DFT results

## Os₃Ta/alumina
r2SCAN meta-GGA results
remark: a learned potential made the glass; this method failed a lab check: effective work function on HfO₂
metal gate effective work function: 4.48 eV

## Hf₃Sb/zirconia
r2SCAN meta-GGA results
remark: a learned potential made the glass; this method failed a lab check: effective work function on HfO₂
metal gate effective work function: 3.70 eV

## Re on amorphous Al2O3
r2SCAN meta-GGA results
remark: a learned potential made the glass; this method failed a lab check: effective work function on HfO₂
metal gate effective work function: 4.35 eV

## Hf₃Pt/hafnium oxide
r2SCAN meta-GGA results
remark: a learned potential made the glass; this method failed a lab check: effective work function on HfO₂
metal gate effective work function: 3.40 eV

## Hf₃Cr/hafnium silicate
r2SCAN meta-GGA results
remark: a learned potential made the glass; this method failed a lab check: effective work function on HfO₂
metal gate effective work function: 4.02 eV

## Y₃Pd/alumina
r2SCAN meta-GGA results
remark: a learned potential made the glass; this method failed a lab check: effective work function on HfO₂
metal gate effective work function: 3.44 eV

## Sr₃Nb/alumina
r2SCAN meta-GGA results
remark: a learned potential made the glass; this method failed a lab check: effective work function on HfO₂
metal gate effective work function: 3.29 eV

## Pt3Ir on amorphous Al2O3
r2SCAN meta-GGA results
remark: a learned potential made the glass; this method failed a lab check: effective work function on HfO₂
metal gate effective work function: 5.33 eV

## VY/hafnium oxide
r2SCAN meta-GGA results
remark: a learned potential made the glass; this method failed a lab check: effective work function on HfO₂
metal gate effective work function: 3.36 eV

## Pt₃Sn/hafnium oxide
r2SCAN meta-GGA results
remark: a learned potential made the glass; this method failed a lab check: effective work function on HfO₂
metal gate effective work function: 4.75 eV

## TiTl on amorphous SiO2
r2SCAN meta-GGA results
remark: a learned potential made the glass
metal gate effective work function: 3.96 eV
metal work function after separation from the dielectric: 3.88 eV
work per unit area to separate the interface without relaxation: 0.335 J/m2

## AuHf on amorphous HfO2
r2SCAN meta-GGA results
remark: a learned potential made the glass; this method failed a lab check: effective work function on HfO₂
metal gate effective work function: 3.59 eV

## Mo₃Pt/zirconia
r2SCAN meta-GGA results
remark: a learned potential made the glass; this method failed a lab check: effective work function on HfO₂
metal gate effective work function: 4.17 eV

## Sc₃Ti/alumina
r2SCAN meta-GGA results
remark: a learned potential made the glass; this method failed a lab check: effective work function on HfO₂
metal gate effective work function: 3.44 eV

## Zr₃Sc/zirconia
r2SCAN meta-GGA results
remark: a learned potential made the glass; this method failed a lab check: effective work function on HfO₂
metal gate effective work function: 3.66 eV

## Al₃Sb/zirconia
r2SCAN meta-GGA results
remark: a learned potential made the glass; this method failed a lab check: effective work function on HfO₂
metal gate effective work function: 3.65 eV

## CrNb on amorphous SiO2
r2SCAN meta-GGA results
remark: a learned potential made the glass
metal gate effective work function: 4.05 eV
metal work function after separation from the dielectric: 3.73 eV
work per unit area to separate the interface without relaxation: 2.27 J/m2

## AlTc on amorphous Al2O3
r2SCAN meta-GGA results
remark: a learned potential made the glass; this method failed a lab check: effective work function on HfO₂
metal gate effective work function: 3.96 eV

## V₃Sc/alumina
r2SCAN meta-GGA results
remark: a learned potential made the glass; this method failed a lab check: effective work function on HfO₂
metal gate effective work function: 3.52 eV

## NbZr/alumina
r2SCAN meta-GGA results
remark: a learned potential made the glass; this method failed a lab check: effective work function on HfO₂
metal gate effective work function: 3.79 eV

## CoCu/hafnium silicate
r2SCAN meta-GGA results
remark: a learned potential made the glass; this method failed a lab check: effective work function on HfO₂
metal gate effective work function: 4.41 eV

## MgTi on amorphous Al2O3
r2SCAN meta-GGA results
remark: a learned potential made the glass; this method failed a lab check: effective work function on HfO₂
metal gate effective work function: 3.42 eV

## Lu₃Pt/hafnium silicate
r2SCAN meta-GGA results
remark: a learned potential made the glass; this method failed a lab check: effective work function on HfO₂
metal gate effective work function: 3.84 eV

## Ta₃Ti/silica
r2SCAN meta-GGA results
remark: a learned potential made the glass
metal gate effective work function: 3.94 eV
metal work function after separation from the dielectric: 3.66 eV
work per unit area to separate the interface without relaxation: 2.85 J/m2

## Hf₃Mo/hafnium oxide
r2SCAN meta-GGA results
remark: a learned potential made the glass; this method failed a lab check: effective work function on HfO₂
metal gate effective work function: 3.51 eV

## Nb3Ba on amorphous HfO2
r2SCAN meta-GGA results
remark: a learned potential made the glass; this method failed a lab check: effective work function on HfO₂
metal gate effective work function: 3.27 eV

## MgNi/alumina
r2SCAN meta-GGA results
remark: a learned potential made the glass; this method failed a lab check: effective work function on HfO₂
metal gate effective work function: 3.39 eV

## Re₃Lu/alumina
r2SCAN meta-GGA results
remark: a learned potential made the glass; this method failed a lab check: effective work function on HfO₂
metal gate effective work function: 3.46 eV

## gallium/hafnium oxide
r2SCAN meta-GGA results
remark: a learned potential made the glass; this method failed a lab check: effective work function on HfO₂
metal gate effective work function: 3.89 eV

## Au₃Sr/hafnium oxide
r2SCAN meta-GGA results
remark: a learned potential made the glass; this method failed a lab check: effective work function on HfO₂
metal gate effective work function: 3.53 eV

## AgIr on amorphous Al2O3
r2SCAN meta-GGA results
remark: a learned potential made the glass; this method failed a lab check: effective work function on HfO₂
metal gate effective work function: 4.22 eV

## Ru₃Au/silica
r2SCAN meta-GGA results
remark: a learned potential made the glass
metal gate effective work function: 4.54 eV
metal work function after separation from the dielectric: 4.76 eV
work per unit area to separate the interface without relaxation: 0.377 J/m2